Computed values

| crystal | space group | system | experiment | theory | remark | result |
|---|---|---|---|---|---|---|
| Ga2InN2As | P3m1 | - | - | r2SCAN meta-GGA | doubtful | phonon-limited basal-plane resistivity at 300 K 36.37 uOhm cm; ρph(300 K) along c 85.31 uOhm cm; electron-phonon coupling strength λ 0.219; electron mean free path at 300 K 19.31 nm |
| TiTaWAl | P4mm | - | - | r2SCAN meta-GGA | - | phonon-limited basal-plane resistivity at 300 K 44.99 uOhm cm; ρph(300 K) along c 61.10 uOhm cm; electron-phonon coupling strength λ 0.508; electron mean free path at 300 K 4.589 nm |
| Pd2AuAl | P4/mmm | - | - | r2SCAN meta-GGA | - | phonon-limited basal-plane resistivity at 300 K 6.385 uOhm cm; ρph(300 K) along c 5.596 uOhm cm; electron-phonon coupling strength λ 0.227; electron mean free path at 300 K 19.73 nm |
| ZrTiSi | P4/nmm | - | - | r2SCAN meta-GGA | - | phonon-limited basal-plane resistivity at 300 K 30.78 uOhm cm; ρph(300 K) along c 87.04 uOhm cm; electron-phonon coupling strength λ 0.453; electron mean free path at 300 K 3.363 nm |
| PtNi3Si2 | P4mm | - | - | r2SCAN meta-GGA | - | phonon-limited basal-plane resistivity at 300 K 14.52 uOhm cm; ρph(300 K) along c 20.09 uOhm cm; electron-phonon coupling strength λ 0.161; electron mean free path at 300 K 17.11 nm |
| VAgZn₂ | P4/mmm | fixed VAgAl₂ cell | - | r2SCAN meta-GGA | - | phonon-limited basal-plane resistivity at 300 K 23.01 uOhm cm; ρph(300 K) along c 31.25 uOhm cm; electron-phonon coupling strength λ 0.445; electron mean free path at 300 K 5.318 nm |
| Mg₃La | I4/mmm | - | - | DFT (PBEsol) | - | phonon-limited basal-plane resistivity at 300 K 53.25 uOhm cm; ρph(300 K) along c 51.02 uOhm cm; electron-phonon coupling strength λ 0.352; electron mean free path at 300 K 5.452 nm |
| W3TaSi8 | P4/mmm | - | - | r2SCAN meta-GGA | - | phonon-limited basal-plane resistivity at 300 K 15.74 uOhm cm; ρph(300 K) along c 35.54 uOhm cm; electron-phonon coupling strength λ 0.198; electron mean free path at 300 K 18.04 nm |
| YAg₂Al | P6₃/mmc | - | - | DFT (PBEsol) | - | phonon-limited basal-plane resistivity at 300 K 19.32 uOhm cm; ρph(300 K) along c 38.54 uOhm cm; electron-phonon coupling strength λ 0.424; electron mean free path at 300 K 6.110 nm |
| Nb3Mo4 | R-3m | - | - | r2SCAN meta-GGA | - | phonon-limited basal-plane resistivity at 300 K 4.761 uOhm cm; ρph(300 K) along c 5.803 uOhm cm; electron-phonon coupling strength λ 0.235; electron mean free path at 300 K 18.39 nm |
| BaZrPt | P4/nmm | - | - | r2SCAN meta-GGA | - | phonon-limited basal-plane resistivity at 300 K 34.05 uOhm cm; ρph(300 K) along c 64.48 uOhm cm; electron-phonon coupling strength λ 0.464; electron mean free path at 300 K 4.063 nm |
| Hf₃Ru₂Cu | P4/mmm | - | - | r2SCAN meta-GGA | doubtful | phonon-limited basal-plane resistivity at 300 K 25.43 uOhm cm; electron-phonon coupling strength λ 0.684 |
| Sc₃S₂ | R3̄m | +2.4% [0001] uniaxial strain | - | DFT (PBEsol) | - | phonon-limited basal-plane resistivity at 300 K 101.8 uOhm cm; ρph(300 K) along c 65.58 uOhm cm; electron-phonon coupling strength λ 0.397; electron mean free path at 300 K 2.606 nm |
| TiRh2Al3 | P4/mmm | - | - | r2SCAN meta-GGA | - | phonon-limited basal-plane resistivity at 300 K 17.55 uOhm cm; ρph(300 K) along c 19.73 uOhm cm; electron-phonon coupling strength λ 0.225; electron mean free path at 300 K 10.64 nm |
| LuTe | P4/nmm | - | - | DFT (PBEsol) | doubtful | phonon-limited basal-plane resistivity at 300 K 28.96 uOhm cm; electron-phonon coupling strength λ 0.536; electron mean free path at 300 K 4.981 nm |
| TiNbCAs | P6₃mc | - | - | r2SCAN meta-GGA | - | phonon-limited basal-plane resistivity at 300 K 27.87 uOhm cm; ρph(300 K) along c 25.12 uOhm cm; electron-phonon coupling strength λ 0.162; electron mean free path at 300 K 14.19 nm |
| LaCuP | I4₁md | - | - | r2SCAN meta-GGA | - | phonon-limited basal-plane resistivity at 300 K 79.59 uOhm cm; ρph(300 K) along c 98.24 uOhm cm; electron-phonon coupling strength λ 0.626; electron mean free path at 300 K 2.763 nm |
| SrAgSb | P-6m2 | - | - | DFT (PBEsol) | doubtful | phonon-limited basal-plane resistivity at 300 K 72.56 uOhm cm; electron mean free path at 300 K 8.910 nm |
| In₂GaNSb₂ | P3m1 | - | - | r2SCAN meta-GGA | doubtful | phonon-limited basal-plane resistivity at 300 K 79.88 uOhm cm; ρph(300 K) along c 245.3 uOhm cm; electron-phonon coupling strength λ 0.334; electron mean free path at 300 K 6.495 nm |
| SrCu | R-3m | - | - | DFT (PBEsol) | - | phonon-limited basal-plane resistivity at 300 K 12.51 uOhm cm; ρph(300 K) along c 10.50 uOhm cm; electron-phonon coupling strength λ 0.147; electron mean free path at 300 K 17.99 nm |
| Sc₂RhZn | P4/mmm | - | - | r2SCAN meta-GGA | doubtful | phonon-limited basal-plane resistivity at 300 K 17.21 uOhm cm |
| Ca2Cu3Sn | R-3m | on the lattice of Ca2Pt3Sn | - | DFT (PBEsol) | - | phonon-limited basal-plane resistivity at 300 K 26.44 uOhm cm; ρph(300 K) along c 17.46 uOhm cm; electron-phonon coupling strength λ 0.404; electron mean free path at 300 K 7.273 nm |
| V₄Mo₃ | R3̄m | - | - | r2SCAN meta-GGA | - | phonon-limited basal-plane resistivity at 300 K 13.81 uOhm cm; ρph(300 K) along c 13.90 uOhm cm; electron-phonon coupling strength λ 0.450; electron mean free path at 300 K 6.108 nm |
| TaZrC₂ | R3m | fixed TaNbC₂ cell | - | r2SCAN meta-GGA | - | phonon-limited basal-plane resistivity at 300 K 38.20 uOhm cm; ρph(300 K) along c 58.90 uOhm cm; electron-phonon coupling strength λ 0.803; electron mean free path at 300 K 3.062 nm |
| LaIrAl₆ | P4/mmm | - | - | r2SCAN meta-GGA | - | phonon-limited basal-plane resistivity at 300 K 16.09 uOhm cm; ρph(300 K) along c 25.87 uOhm cm; electron-phonon coupling strength λ 0.339; electron mean free path at 300 K 10.35 nm |
| V2CGe | P63/mmc | - | resistivity 36 μΩ cm (300 K) | r2SCAN meta-GGA | - | phonon-limited basal-plane resistivity at 300 K 28.52 uOhm cm; ρph(300 K) along c 31.08 uOhm cm; electron-phonon coupling strength λ 0.487; electron mean free path at 300 K 4.544 nm |
| W₂MoSi | P4₂/mmc | fixed V₂MoSi cell | - | DFT (PBEsol) | - | phonon-limited basal-plane resistivity at 300 K 9.039 uOhm cm; ρph(300 K) along c 10.18 uOhm cm; electron-phonon coupling strength λ 0.370; electron mean free path at 300 K 10.01 nm |
| ScSb | P6₃/mmc | at 0.5 gigapascals | - | DFT (PBEsol) | - | phonon-limited basal-plane resistivity at 300 K 15.19 uOhm cm; ρph(300 K) along c 25.47 uOhm cm; electron-phonon coupling strength λ 0.103; electron mean free path at 300 K 23.65 nm |
| ordered CaSnSb₀.₅P₀.₅ | P4mm | - | - | r2SCAN meta-GGA | - | phonon-limited basal-plane resistivity at 300 K 26.25 uOhm cm; ρph(300 K) along c 221.0 uOhm cm; electron-phonon coupling strength λ 0.486; electron mean free path at 300 K 7.495 nm |
| ordered ScTe₀.₅S₀.₅ | R3̄m | fixed Y₂TeS cell | - | r2SCAN meta-GGA | doubtful | phonon-limited basal-plane resistivity at 300 K 129.7 uOhm cm; ρph(300 K) along c 739.2 uOhm cm; electron-phonon coupling strength λ 0.290; electron mean free path at 300 K 3.812 nm |
| Pt2CuAl3 | P-3m1 | - | - | r2SCAN meta-GGA | - | phonon-limited basal-plane resistivity at 300 K 10.66 uOhm cm; ρph(300 K) along c 18.34 uOhm cm; electron-phonon coupling strength λ 0.462; electron mean free path at 300 K 14.84 nm |
| V₂IrC | R3̄m | - | - | r2SCAN meta-GGA | - | phonon-limited basal-plane resistivity at 300 K 18.95 uOhm cm; ρph(300 K) along c 70.09 uOhm cm; electron-phonon coupling strength λ 0.653; electron mean free path at 300 K 3.617 nm |